First-principles data

Compound	Symmetry	Functional	Remark	Result	lab value
LaCuAu2Si	I4mm, no. 107	r2SCAN	-	V/N 20 Å³ per atom	-
YAl2Si2	P-3m1, no. 164	r2SCAN	-	modulus of rigidity (G) 47 GPa; Young's modulus 118 GPa	-
TaNbO2N2	Pc, no. 7	r²SCANh	-	theoretical Eg^dir 3.01 eV; crystallographic density Dx 8.71 g/cc; energy above the lowest-energy combination of other phases 0 meV/atom	-
ScZrBr4F2	Cmmm, no. 65	r²SCAN+rVV10	-	E_form -2.5 eV per atom	-
Rh2VGa	Fm-3m	r2SCAN	-	crystallographic density Dx 9.88 g/cc; cohesive energy 5.18 eV per atom; D(EF) 0.805 per eV per atom	-
iron phosphate	P1, no. 1	r²SCAN+U	-	magnetization M 0.0 Bohr magnetons per atom	-
CdPbBi2	P-6m2, no. 187	PBEsol	-	E_form 0.1 eV per atom	-
TaIrSn	F-43m, no. 216	PBE0	-	E_form -0.8 eV per atom	-
CsTbSe2	P63/mmc, no. 194	PBE	-	crystallographic density Dx 5.63 g/cc; energy above the lowest-energy combination of other phases -74 meV/atom	-
CsCoFeO4	I-4	r2SCAN	-	theoretical Eg^dir 1.32 eV	-
Hf3Ta2N3	I4/mmm, no. 139	PBE	-	E_form -1.2 eV per atom	-
InRe3Se4Br2	P-1, no. 2	r²SCAN+rVV10	-	theoretical energy band gap 1.4 eV	-
Li2Ni3Al2O8	P1, no. 1	r²SCAN+U	-	maximum local magnetic moment 1.65 μB; spontaneous magnetization 0.00 T; E(lowest non-FM order) − E(FM) -94 meV per magnetic atom	-
YCuGeS3	Cmcm	HSE06	-	theoretical energy band gap 1.8 eV	-
Cs2ZnCo2Te4	P42/nnm	a study of an altermagnet's splitting in HSE06 (with r²SCAN+rVV10's k-mesh correction)	from a coarse k-mesh	average altermagnetic spin splitting (HSE06) 0.099 eV	-
barium magnesium carbonate	R-3, no. 148	r²SCAN+rVV10	-	crystallographic density Dx 3.91 g/cc; cohesive energy 6.03 eV per atom	BaMg(CO3)2 (norsethite): density = 3.838 g/cm³ (298 K, X-ray cell volume)